DFT results

In2AlSb3 (Cm, No. 8)
functional: r2SCAN
min. optical phonon freq. at Γ (imag. as negative): 39.52 cm⁻¹